Calculated properties

1. BiSbSeTe2, V(Te)⁰ (next to 2 Bi and 1 Sb) in a sheet, pure-element reservoirs, 20-atom supercell: DFT-PBEsol defect formation energy 1.43 eV
2. copper indium aluminum oxide (Cu3In2AlO6) [C2/m], (0 1 0) surface, 4.8 Å slab: DFT-PBE electron affinity 4.02 eV
3. WMoSSe3 [Cm], neutral Se interstitial, 24-atom cell, from the pure elements: r2SCAN+D3(BJ) (remark: doubtful: it includes the strain energy of another functional's geometry) defect formation energy 3.72 eV
4. (0 1 0)-oriented Pt2Mo-type VNi2 surface [Immm], 8.9 Å slab: PW91 (remark: doubtful: it includes the strain energy of another functional's geometry) surface energy 2.85 J/m2